Simulation summary

r2SCAN predicts that interstitial H near the orthorhombic HfO2(100)/amorphous SiO2 interface (6.4 Å into the amorphous SiO2 from interface 1, bonded to 1 O at charge +1, bonded to 1 Si at charge -1) (remark: one site in one model; its depth differs with its charge; the same calculation in HSE06 missed its lab check) has a (+1/-1) charge transition level above the VBM of orthorhombic HfO2 of 3.36 eV.
HSE06 gives an O vacancy near the interface of orthorhombic HfO2(100) on amorphous Al2O3 (2.8 Å into the orthorhombic HfO2 from interface 2, at a site bonded to 4 Hf) (remark: one site in one model; a metastable level; this method missed its lab check) a (+1/0) charge transition level above the VBM of orthorhombic HfO2 of 3.71 eV, an adiabatic (+1/0) trap level below the orthorhombic HfO2 conduction band of 2.32 eV, a thermodynamic transition level ε(+1/0) relative to the valence band maximum of amorphous Al2O3 of 3.18 eV and an E_C − E_t (+1/0, a-Al2O3) of 2.25 eV.